DFT results

| formula | space group | system | method | remark | result | experiment |
|---|---|---|---|---|---|---|
| Pt2CuAl | No. 123 | [001] axis strained uniaxially by +3.6% | LDA | doubtful | mean Fermi velocity 5.496 10⁵ m/s | - |
| CuCl2 | No. 123 | - | LDA | - | mean Fermi velocity 4.405 10⁵ m/s; elastic constant C11 175.6 GPa; elastic constant C12 55.36 GPa; elastic constant C13 3.70 GPa; elastic constant C33 15.94 GPa; elastic constant C44 -2.95 GPa | - |
| rock-salt SnSb | - | - | PBEsol | - | mean Fermi velocity 13.22 10⁵ m/s; shear modulus (Hill average) 27.88 GPa; Young's modulus (Hill average) 72.23 GPa; elastic constant C11 137.3 GPa; elastic constant C12 19.66 GPa; elastic constant C44 16.04 GPa | - |
| beta1-Ni3Si | - | - | r2SCAN | - | mean Fermi velocity 1.725 10⁵ m/s | - |
| L12 Ag3Au | No. 221 | - | PBEsol | doubtful | mean Fermi velocity 10.78 10⁵ m/s | - |
| α-MnTe | No. 194 | - | LDA | - | mean Fermi velocity 2.858 10⁵ m/s; largest spin moment on one atom 4.067 μB | ordered moment 5 μB (NiAs type, for Mn) |
| TiWN2 | P-6m2 | +2% biaxial strain in the (0001) plane | PBEsol+SOC | - | mean Fermi velocity 2.798 10⁵ m/s | - |
| HfN | P63/mmc | +3.6% uniaxial strain along [0001], other dimensions held | PBE | doubtful | mean Fermi velocity 5.025 10⁵ m/s | - |
| TiVSi2 | No. 65 | under 8 GPa pressure | PBE | doubtful | mean Fermi velocity 3.316 10⁵ m/s | - |
| CoSe | No. 194 | [0001] axis strained uniaxially by -2.4% | r2SCAN | doubtful | mean Fermi velocity 2.949 10⁵ m/s | - |
| fcc Al | - | - | PW91 | doubtful | mean Fermi velocity 14.92 10⁵ m/s | - |
| Cu | Fm-3m | +2% biaxial strain in the (001) plane | revPBE | - | mean Fermi velocity 10.99 10⁵ m/s | - |
| La2AgPb | P4/mmm | at 6 GPa | PBEsol | - | mean Fermi velocity 3.710 10⁵ m/s | - |
| CuGaO2 | No. 156 | under 4 GPa pressure | r2SCAN+D4 | - | mean Fermi velocity 1.472 10⁵ m/s; spin polarisation near the Fermi level -54.54 %; largest spin moment on one atom 0.149 μB | - |
| In | No. 141 | - | PBEsol | doubtful | mean Fermi velocity 12.78 10⁵ m/s | - |
| L12-ordered Au3Cu | - | - | r2SCAN | - | mean Fermi velocity 9.648 10⁵ m/s; shear modulus (Hill average) 30.14 GPa; Young's modulus (Hill average) 84.95 GPa; elastic constant C11 181.0 GPa; elastic constant C12 142.9 GPa; elastic constant C44 41.01 GPa | - |